compound & case & theory & remark & result \\
\hline
Zn atom at the coherent Ir/Ru interface with Ir(111) ∥ Ru(0001) & one solute atom per 0.77 nm², matched at 1:1 surface cells, rotated by 0°, Ru strained by 0.5% and 0.5% & r2SCAN & not checked against measurements; an idealized interface, with no sites tried inside the Ru; the conductor would break within itself first & segregation energy E$_{seg}$^surf for the Ru free surface exposed by fracture, measured from a substitutional bulk Ir site (< 0 if bound) -0.17 eV \\
Ta at the coincidence interface of Ir(111) with Ta-terminated WC-type TaN(0001) & one solute atom per 1.02 nm², matched at 16:13 surface cells, rotated by 13.9°, TaN strained by 2.7% and 2.7% & r2SCAN & not checked against measurements; an idealized interface, with no sites tried inside the TaN; the host has moments that may be an artifact; the conductor would break within itself first & free-surface segregation energy of a substitutional solute in iridium, segregated to the Ir fracture surface (negative if bound) -0.25 eV \\